Task: estimate the DFT-r2SCAN result for Tb3CoGaS7 [P63].
Answer: effective mass of holes in the a–b plane 11 mₑ and hole effective mass along c 2.4 mₑ

Task: estimate the DFT-r2SCAN result for PdCu3Au7 [P3m1].
Answer: mean interband ε″ (800–2500 nm) 23

Task: estimate the DFT-r2SCAN result for Ag3Zr2F14 (silver zirconium fluoride) [P-1].
Answer: [1−10]-direction electron mass 1.9 mₑ and [110]-direction electron mass 18 mₑ

Task: estimate the DFT-r2SCAN result for intermetallic V4W5Mo [C2/m].
Answer: (ρλ)_max (worst transport axis) 9.89 ×10⁻¹⁶ Ω m²

Task: estimate the DFT-r2SCAN result for ErZn3P3 (erbium zinc phosphide) [P63/mmc].
Answer: ΔE(VB1–VB2) 0.00 eV

Task: estimate the DFT-r2SCAN result for intermetallic Ba2Ag2Sn [C2/c] (remark: metallic, and in good metals electrons carry most of the heat).
Answer: K/μ 2.23, longitudinal wave velocity 3.02 km s⁻¹, vt 1.60 km s⁻¹, Debye sound velocity vD 1.79 km s⁻¹, Debye temperature (ΘD) 170 K and minimum phonon thermal conductivity 0.35 W/mK

Q: What does r2SCAN+rVV10 give for GdSbSe [P4/nmm]?
A: The mean Gd Bader volume is 17.7 Å³, the mean Sb Bader volume is 28.4 Å³ and the mean Se Bader volume is 30.3 Å³.

Q: What does DFT-r2SCAN give for AcBiOS2 [P4/nmm]?
A: The electric field gradient Vzz at Bi is -64.3 ×10²¹ V/m², the EFG asymmetry parameter η at the Bi site is 0.00, the Bi NQCC (absolute value) is 656 MHz, the maximum bismuth nuclear quadrupole resonance (NQR) frequency is 109 MHz, the electric field gradient Vzz at Ac is 20.7 ×10²¹ V/m² and the EFG asymmetry parameter η at the Ac site is 0.00.

Q: What does DFT-r2SCAN give for BaCaZr2O6 [Cmmm]?
A: The K/μ is 1.69, the longitudinal wave velocity is 7.25 km s⁻¹, the vt is 4.17 km s⁻¹, the Debye sound velocity vD is 4.63 km s⁻¹, the Debye temperature (ΘD) is 570 K and the minimum phonon thermal conductivity is 1.5 W/mK.

Task: estimate the DFT-r2SCAN result for K3NaPu2O6 (potassium sodium plutonium oxide) [C2/c].
Answer: mh* along a 2.0 mₑ and hole effective mass along the b axis 5.3 mₑ

Q: What does DFT-r2SCAN give for Ni2AlSi (nickel aluminum silicide) [P4/mmm]?
A: The PDOS(EF) of nickel 3d orbitals per eV per atom of Ni is 0.23, the PDOS(EF) of aluminum 3p orbitals per eV per atom of Al is 0.18 and the PDOS(EF) of silicon 3p orbitals per eV per atom of Si is 0.15.

Task: estimate the r2SCAN+U result for MgCoSiO4 [Pnma].
Answer: E_f -2.61 eV atom⁻¹

Q: What does r2SCAN+rVV10 give for C12H16AgBF4N4O2 [P-4]?
A: The second-order elastic constant C11 is 19.9 GPa, the second-order elastic constant C12 is 11.6 GPa, the second-order elastic constant C13 is 14.2 GPa, the second-order elastic constant C33 is 19.6 GPa, the second-order elastic constant C44 is 10.4 GPa and the second-order elastic constant C66 is 6.3 GPa.

Task: estimate the DFT-r2SCAN result for Y2AuGe (yttrium gold germanide) [Amm2].
Answer: (ρλ)_max (worst transport axis) 59.2 ×10⁻¹⁶ Ω m²

Q: What does DFT-r2SCAN give for Na3SmTb2S6 [C2/m]?
A: The ΔE(VB1–VB2) is 0.00 eV.

Q: What does DFT-r2SCAN give for (NH4)3Al2(PO4)3 [C2/c]?
A: The ΔE(VB1–VB2) is 0.00 eV.